| Compound | Space group | Case | Method | Result |
|---|---|---|---|---|
| MgZn2Te2Se | P3m1 | H in an interstitial position (H_i) | the study of a defect (r²SCAN+rVV10, against HSE06's band edges) | defect's formation energy in mid-gap, under the growth that favours it 1.57 eV |
| Li6SbAs | I4_1/amd | H in an interstitial position (H_i) | the study of a defect (r²SCAN, against HSE06's band edges) | defect's formation energy in mid-gap, under the growth that favours it 1.41 eV |
| NaBC | P-6m2 | H in an interstitial position (H_i) | the study of a defect (r²SCAN, against HSE06's band edges) | defect's formation energy in mid-gap, under the growth that favours it 2.12 eV |
| NaTl7U2O10 | P1 | N atom occupying an O lattice site (N_O) | the study of a defect (r²SCAN, against HSE06's band edges) | defect's formation energy in mid-gap, under the growth that favours it 3.06 eV |
| Sc2O3 | Pbcn | F in an interstitial position (F_i) | the study of a defect (r²SCAN, against HSE06's band edges) | defect's formation energy in mid-gap, under the growth that favours it 1.91 eV; mid-gap cost of interstitial F from its element -1.41 eV |
| HfSiO4 | I4_1/amd | H in an interstitial position (H_i) | the study of a defect (r²SCAN, against HSE06's band edges) | defect's formation energy in mid-gap, under the growth that favours it 1.79 eV |
| Ca2SbI | R-3m | Na atom occupying a Ca lattice site (Na_Ca) | the study of a defect (r²SCAN+rVV10, against HSE06's band edges) | defect's formation energy in mid-gap, under the growth that favours it 0.53 eV |
| BTe | C2/m | H in an interstitial position (H_i) | the study of a defect (r²SCAN+rVV10, against HSE06's band edges) | defect's formation energy in mid-gap, under the growth that favours it 2.06 eV |